## monoclinic ordered Al0.5Ga0.5O (Cc, no. 9)
HSE06 results
remark: doubtful: it includes the strain energy of another functional's geometry
enthalpy of mixing ΔH_mix from the Imm2 end members GaO and AlO: -49.55 meV/atom